DFT-PBEsol predicts that orthorhombic Nb2AsP (space group Imm2, No. 44) has a D_calc of 7.414 g/cm3, an average nearest-neighbor distance of 2.541 Å, an a of 3.355 Å, a b-axis length of 3.402 Å, a lattice parameter c of 11.45 Å and an average Nb-site bond length (6 nearest neighbors) of 2.565 Å.
SevenNet-l3i5 (machine-learned potential) predicts that orthorhombic TiSnS4 (space group Imma, No. 74) has a GH of 20.65 GPa and a VRH-averaged elastic modulus E of 52.70 GPa.